intermediate in the aqueous oxidation of the Ge-Ge bond of Ge(OGeH3)2(GeH3)-GeH3 (a cluster model of germanium under its native oxide) by H2O2, 3 further explicit waters, etchant at 1 mol/L, multistep oxidation; at this point: adduct
functional: B3LYP-D4/C-PCM
Ge-Ge distance (bond to the leaving group): 2.461 Å

amorphous In$_2$O$_3$ containing one interstitial N$_2$ molecule
functional: DD-PBE0
remark: a learned potential made the glass; not checked against measurements; a lower hop is often missed; one hop doesn't show how mobile it is; the sites that gave a value needn't be typical
standard deviation over sites beside voids of the lowest single-hop barrier (charge 0, N2 moves to another place): 0.55 eV

the reaction Co(CH2CHCH2)(CO)3* → Co(CH2CHCH2)(CO)2* + CO* on Co/Si-terminated CoSi2(110)
functional: harmonic transition-state theory on RPBE//rev-vdW-DF2
remark: an adsorbed state has a lower form, perhaps behind a barrier; DFT didn't follow the whole path; the reactant is unbound in this method, so this means little
log10 of the forward rate constant in s⁻¹ (200 °C): 7.9
log10 of the forward rate constant in s⁻¹ (300 °C): 8.6
log10 of the forward rate constant in s⁻¹ (400 °C): 9.0

reaction ZrBr4* + Al* → ZrBr3* + AlBr* on Al-terminated D023-ZrAl3(110)
functional: harmonic transition-state theory on rev-vdW-DF2
remark: this method missed its lab check on barriers; the saddle is only one stage's, and another may be higher; the barrier may be too low, as DFT didn't follow the whole path; DFT didn't follow the whole path
log10 of the forward rate constant in s⁻¹ (200 °C, per site at unit coverages): 3.1
log10 of the forward rate constant in s⁻¹ (300 °C, per site at unit coverages): 4.8
log10 of the forward rate constant in s⁻¹ (400 °C, per site at unit coverages): 6.0
log10 of the backward rate constant in s⁻¹ (300 °C, per site at unit coverages): 10.3

Ir/Ag(111) (single adatom, 3% biaxial tensile strain)
functional: r²SCAN+rVV10
remark: this method missed its lab check on metal adatoms; functionals disagree on its spin
adsorption energy from the free atom (negative if bound): -3.366 eV

(NH$_2$ + H)/AlN(10-10) at full coverage (one NH$_2$ atop each surface Al, one H atop each surface N), band of the antisymmetric Al-N stretch of NH bonded to three Al (one mode per cell) at the reacting site after the step N-H* + HfCl4 → N-HfCl3* + HCl, lateral cell size 0.9 nm²
functional: rev-vdW-DF2
remark: the product may have lower forms; less sure, as it couples to atoms that were held
harmonic wavenumber: 691 cm-1

the gas-phase ligand exchange Hf(CH3)Cl3 + Al(CH3)3 → Hf(CH3)2Cl2 + Al(CH3)2Cl
functional: ωB97X-D3(BJ)
Hf-C distance (new bond in the first product): 2.19 Å
Hf-C Mayer bond order (new bond in the first product): 1.06
Hirshfeld charge on the Hf in the first product: 0.72 e
Al-Cl distance (new bond in the second product): 2.11 Å
Al-Cl Mayer bond order (new bond in the second product): 1.14
Hirshfeld charge on the Al in the second product: 0.58 e

bare, unpassivated (110) GaAs, Ti atom (in Cl3Ti; bonded to 3 Cl, and to As of the surface) of the adsorbed product of the step TiCl4 → TiCl3* + Cl*, 0.74 nm⁻² coverage
functional: r²SCAN+rVV10
remark: the product may have lower forms
shortest bond length Ti-Cl: 2.16 Å
longest bond length Ti-Cl: 2.22 Å
bond length Ti-As (to the surface): 2.46 Å
height above the adsorbate-free surface's top heavy atom: 1.7 Å

single-layer Al$_2$O$_3$ with an α-In$_2$Se$_3$-type structure, in a form with sixfold metals and the middle anion off-centre, on its own relaxed lattice
functional: LDA
remark: not checked against measurements
energy relative to the polar form: -136.99 meV per 5-atom cell

In vacancy near the interface of In$_{0.5}$Ga$_{0.5}$As strained in-plane to the InP(001) lattice, 0.8 Å into the InP from interface 1, at a site bonded to 2 As + 2 P, Fermi level at the VBM of In0.5Ga0.5As, against tetragonal In
functional: HISS
remark: one site in one model; a broken-symmetry spin state; a hybrid's energy for a metal is a doubtful reference; not checked against measurements
formation energy (charge -1): 4.90 eV

Br-terminated Si(100)-(2×1) (one Br per dimer atom), C atom (in CH3; bonded to 3 H, and to Si of the surface) of reacted AlMe3 (split into C2H6AlBr (with Br from the slab, with no bond to the surface) and CH3 (on Si)), 0.85 nm⁻² coverage
functional: r²SCAN ΔSCF on r²SCAN+rVV10 geometries
remark: not checked against measurements; other products may be lower
core-level C 1s binding-energy shift (relative to C bonded to 3 H and Al in gaseous AlMe3): -0.42 eV
initial-state part of the C 1s shift (relative to C bonded to 3 H and Al in gaseous AlMe3): 1.76 eV
final-state (screening) part of the C 1s shift (relative to C bonded to 3 H and Al in gaseous AlMe3): -2.18 eV

single Au adatom at a triangular-microfacet step edge (B step) on the (0001) face of Ru
functional: transition-state theory on PBEsol
remark: the same calculation in r2SCAN+rVV10 missed its lab check on barriers
rate per path of hopping on the terrace (25 °C): 8.2e+09 s⁻¹
rate per path of hopping on the terrace (100 °C): 2.2e+10 s⁻¹

amorphous In-Ga-Zn oxide (In:Ga:Zn = 3:1:1), Ga atom (bonded to 4 O; 3.73 Å from the defect) at an O vacancy (charge +2; the missing O was bonded to 2 In and 2 Zn; nearest metals Zn at 2.2 Å, In at 2.5 Å, Zn at 2.6 Å, In at 2.7 Å and Zn at 3.6 Å)
functional: LAK on r²SCAN geometries
remark: such values missed their lab check; a learned potential made the glass
quadrupole coupling C_Q of ⁷¹Ga: 11.6 MHz

GaN (gallium nitride), substitutional strontium impurity at the gallium site, charge 0, spin 1/2, about Cs symmetry, nucleus: Ga with 4 N at 1.93 to 1.95 Å, 3.29 Å from the atom with the most spin
functional: PBEsol on HSE06 geometries
quadrupole coupling eQVzz/h of ⁶⁹Ga: -3.61 MHz
net spin on the atom (in its Voronoi cell): -0.001 electrons

amorphous In-Ga-Zn oxide (In:Ga:Zn = 1:4:1), In atom (bonded to 6 O; 3.69 Å from the defect) at an O vacancy holding one H (charge +1; as H on metal; the missing O was bonded to 1 In, 2 Ga and 1 Zn; nearest metals Ga at 1.8 Å, Zn at 2.1 Å, Ga at 2.3 Å, In at 2.4 Å and Ga at 3.5 Å)
functional: LAK on r²SCAN geometries
remark: such values missed their lab check, which had only other elements; a learned potential made the glass
quadrupole coupling C_Q of ¹¹⁵In: -296 MHz

2H-MoS$_2$ in P6$_3$/mmc, hexagonal, complex of a substitutional fluorine impurity at the sulfur site and a substitutional nitrogen impurity at the sulfur site, 2H polytype, at the measured lattice, charge -1, Cs symmetry, local vibrational mode: the 2nd highest of 5
functional: r2SCAN
share of the mode's kinetic energy (on the defect's N): 0.92
share of the mode's kinetic energy (on a Mo 1.98 Å from the defect's N): 0.03
angle of the motion from the c axis (for the defect's N): 74 degrees

bare NiSi(010), in the setting Pnma, whose b is the shortest axis, O atom (bonded to C and Ti, and to Si of the surface; one of 2 alike) of intact adsorbed Ti(OiPr)4, coverage 0.44 per nm²
functional: PBEsol ΔSCF on r²SCAN+rVV10 geometries
remark: its lab check passed, but had no case like this; the thin slab distorts; the surface is metastable, as it has a lower form; partly dissociated, with a bond stretched by over 18%
core-level O 1s binding energy (from the Fermi level, calibrated to one measured line): 532.32 eV

Ir(cyclo[CCHCHCHCH])(cod) adsorbed on Ir(100), cod: 1,5-cyclooctadiene
functional: rev-vdW-DF2
remark: an adsorbate's ring lies on the surface, and has nearly left its metal
net Bader charge on the adsorbate: 0.07 e
work function change on adsorption (one adsorbate per 1.86 nm²): -1.16 eV
highest harmonic wavenumber of the adsorbate: 3120 cm-1

an O vacancy holding one H in amorphous In-Sn-Zn oxide (In:Sn:Zn = 1:1:1), charge +1, with H bonded to In at 1.88 Å, In at 1.91 Å, and 2.55 Å from the nearest O
functional: r2SCAN
remark: a learned potential made the glass; this method's wavenumbers just missed their lab check
highest harmonic wavenumber of H: 1469 cm-1
Bader charge of H: -0.44 e

bare zinc-blende ZnS(110), N atom (bonded to 2 C, and to Zn of the surface) of intact adsorbed pyridine, 0.82 nm⁻² coverage
functional: HSE06 ΔSCF on r²SCAN+rVV10 geometries
remark: its lab check passed, but had no case like this; less sure, as electrons probably drifted into a level that the hole pulls down
core-level N 1s binding energy (from the vacuum level of the adsorbate-free surface, calibrated to one measured line): 405.31 eV

Si (Fd-3m) with Cd on 0.781% of the Si sites (3.9×10²⁰ cm⁻³), periodic array of neutral dopants, at the undoped r2SCAN lattice, no spin-orbit coupling
functional: TASK on r²SCAN geometries
remark: not checked against measurements; its carriers are neither clearly free nor bound; the valence band edge is ill-defined
computed mean energy of the majority-spin impurity band in the gap (above the valence band edge): 0.09 eV
computed bottom of the majority-spin impurity band in the gap (above the valence band edge): 0.02 eV
computed top of the majority-spin impurity band in the gap (above the valence band edge): 0.25 eV
filling of the majority-spin impurity band in the gap: 90 %
share on Cd of the majority-spin impurity band in the gap: 14 %
share on Cd's neighbors of the majority-spin impurity band in the gap: 22 %

bare Mo(110), band of the bend of CH bonded to two C and two Mo (the 3rd highest in wavenumber of 3 such; one mode per cell) at the reacting site after the step aniline → NHPh* + H* (aniline dissociates at a bond to H), 1.1 nm² cell
functional: r²SCAN+rVV10
remark: not checked against measurements; the product may have lower forms
infrared intensity (per cell, field normal to the surface): 7.4 km/mol

bimolecular gas-phase abstraction step O + RhH(CO)$_4$ → Rh(CO)$_4$ + OH
functional: PW6B95-D3(BJ)//ωB97X-D3(BJ)
remark: the same calculation in ωB97M-V missed its lab check on transition metals' reaction enthalpies
reaction enthalpy at 298 K: -153.2 kJ/mol

non-crystalline In–Ga–Zn oxide with [In]:[Ga]:[Zn] = 2:1:2, O atom (bonded to 2 In and 1 Ga at 1.83 to 2.22 Å), quenched, defect-free, sample ID 5
functional: HSE06 on r²SCAN geometries
remark: such values missed their lab check; a learned potential made the glass
quadrupole coupling C_Q of ¹⁷O: 5.09 MHz